DFT results

MnFeSi4 in P4/mmm | r2SCAN meta-GGA | Im ε_inter at ħω = 3 eV: 12 | Im ε_inter at ħω = 5 eV: 19
Pd3CuAu in C2/c, #15 | r2SCAN meta-GGA | Im ε_inter at ħω = 0.5 eV: 67 | Im ε_inter at ħω = 0.75 eV: 52 | Im ε_inter at ħω = 1 eV: 52 | Im ε_inter at ħω = 1.25 eV: 35 | Im ε_inter at ħω = 1.5 eV: 26 | Im ε_inter at ħω = 2 eV: 17